Within r2SCAN ΔSCF on r2SCAN+rVV10 geometries, a surface Ni atom (bonded to 4 Si, and to I of the adsorbate; 0.1 Å above the adsorbate-free surface's top heavy atom) beside reacted SiH2I2 (split into SiH2 (on Ni and Si), I (on Ni) and I (on Si)) on clean NiSi(010) (Pnma setting, b the shortest axis) (adsorbate coverage of 0.89 per nm²) (remark: its lab check passed, but had no case like this; the thin slab distorts; the surface is metastable, as it has a lower form; its calibration, in a metal, may not carry over; other products may be lower) is found to have a core-level Ni 2p3/2 binding energy (from the Fermi level, calibrated to one measured line) of 852.91 eV.
A surface Ni atom (bonded to 6 Al and 4 Ni, and to C of the adsorbate; 0.1 Å below the adsorbate-free surface's top heavy atom; one of 2 alike) beside reacted GaEt3 (split into C4H10Ga (on Al and Ni) and C2H5 (on Al and Ni)) on bare NiAl(110) (coverage 1.08 per nm²) was studied in PBEsol ΔSCF on r2SCAN+rVV10 geometries (remark: its lab check passed, but had no case like this; other products may be lower), where its core-level Ni 2p3/2 binding energy (from the Fermi level, calibrated to one measured line) equals 852.46 eV and its core-level Ni 2p3/2 binding-energy shift (relative to the substrate's own line) equals -0.41 eV.